First-principles data

PBEsol on HSE06 geometries run on wurtzite GaN (space group P63mc), Mn on Ga's site next to interstitial N, charge +1, spin 2, about Cs symmetry, nucleus: Ga with 4 N at 1.89 to 1.91 Å, 3.54 Å from the atom with the most spin (remark: a state with opposed spins is lower; not HSE06's ground state; the isotropic part lacks core polarization) finished: ⁶⁹Ga isotropic hyperfine coupling = -8.80 MHz, dipolar hyperfine coupling T(⁶⁹Ga) (A∥ = A_iso + 2T) = -0.47 MHz